[evGW@r²SCAN] PtSe5SF2 (P1, no. 1), keeping the NiSe5SF2 lattice: calculated band gap = 2.36 eV
[SCAN+rVV10] Ni5PdAl2 (I4/mmm, no. 139): calculated band gap = 0.00 eV
[PBEsol] AlSiO3 (P-31m), -1% uniaxial strain along [1-100] (remark: doubtful): mean electron effective mass = 1.09 electron masses
[LDA] ZrNH (P4_222, no. 93) (remark: doubtful: it includes the strain energy of another functional's geometry): formation energy = -1.34 eV per atom
[PET-OMat-S (machine-learned potential)] ZrMnPd6 (P4/mmm, no. 123) (remark: without LO-TO splitting): highest zone-center phonon frequency = 193 cm⁻¹
[TASK] Tl3Na6SbAs2O12 (I222, no. 23): calculated band gap = 4.07 eV
[r²SCAN] ZrMn6GaSi5 (P-6m2): density = 6.091 g/cm³, mean distance to the nearest neighbour = 2.473 Å, lattice constant a = 4.986 Å, lattice constant c = 7.991 Å, mean distance from the Si site to its first shell of neighbours = 2.581 Å
[LDA] Sr2ZrPd3Sb4 (P-4m2, no. 115): density of states within about 0.2 eV of the Fermi level = 0.403 states/eV per atom
[PBEsol] Ru6CoCu (Pm-3, no. 200): volume = 13.1 Å³ per atom
[rMS-RPBEl] Y2NiZn3 (Pmm2, no. 25): density of states within about 0.2 eV of the Fermi level = 0.772 states/eV per atom
[PET-OMAD-S (machine-learned potential)] Hf3Si3N8 (R3, no. 146), (0001) plane strained biaxially by +4.5%: energy relative to the unstrained cell = 32.12 meV/atom, mean in-plane stress, positive in tension = 7.758 GPa
[PBEsol] CrAs2 (Pa-3, no. 205): net magnetic moment = 0.86 μB per atom
[PET-OMat-S (machine-learned potential)] La2Ni2SnSiN2 (P4mm, no. 99): formation energy = -0.93 eV per atom
[WC] Zr3NbAl2C2 (P3m1), -1% biaxial strain in the (0001) plane: density of states within about 0.2 eV of the Fermi level = 0.364 states/eV per atom, energy relative to the unstrained cell = 2.853 meV/atom, mean in-plane stress, positive in tension = -3.035 GPa
[PBEsol] W2AlC (P63/mmc): elastic constant C33 = 373.3 GPa, elastic constant C44 = 142.0 GPa, Poisson's ratio (Hill average) = 0.290, longitudinal speed of sound in a polycrystal = 5.308 km/s, transverse speed of sound in a polycrystal = 2.885 km/s, elastic Debye temperature = 406.9 K
[PET-MAD-S 1.6 (machine-learned potential)] SrPtCuGa2 (P4/nmm, no. 129): volume = 19.4 Å³ per atom
[r²SCAN] ScFe5 (P6/mmm, no. 191), strained +4.5% in shear between [1-100] and [11-20]: mean distance to the nearest neighbour = 2.491 Å, longest distance from Fe to its first shell of neighbours = 2.515 Å
[r²SCAN] HfCuIr2Co2Al2 (P-4m2), -3% biaxial strain in the (001) plane: density of states within about 0.2 eV of the Fermi level = 0.432 states/eV per atom, energy relative to the unstrained cell = 17.28 meV/atom, mean in-plane stress, positive in tension = -5.686 GPa
[HSE06] BeCdZnSe3 (Imm2, no. 44), -1.2% strain applied along the [010] axis: calculated band gap = 2.38 eV
[r²SCAN] stannite Cu2CdGeTe4, (001) plane strained biaxially by +1.2%: lattice constant a = 6.257 Å, lattice constant c = 11.82 Å, density = 5.903 g/cm³, mean distance to the nearest neighbour = 2.623 Å, shortest distance from Cu to its first shell of neighbours = 2.581 Å, longest distance from Cu to its first shell of neighbours = 2.581 Å [experimental value: unstrained Cu2CdGeTe4 (stannite, I-42m): a = 6.121, c = 11.913 Å (300 K); unstrained Cu2CdGeTe4 (tetragonal, I-42m): density = 6.05 g/cm³]
[PBE] Cr3Ru5B2 (P4/mbm, no. 127): formation energy = -0.06 eV per atom
[HSE06+D3] C12H12Br2Cl2CuN2 (P-1, no. 2), +3% (001) biaxial strain, out-of-plane dimension fixed: mean distance to the nearest neighbour = 1.293 Å, shortest distance from H to its first shell of neighbours = 1.084 Å, longest distance from H to its first shell of neighbours = 1.094 Å
[r²SCAN+D3(BJ)] C18H18Br2N2O2 (P-1, no. 2), under 1 GPa pressure (remark: without LO-TO splitting): highest zone-center phonon frequency = 3423 cm⁻¹
[PET-MAD-S 1.6 (machine-learned potential)] PbSiAs2 (I-42d, no. 122): formation energy = 0.01 eV per atom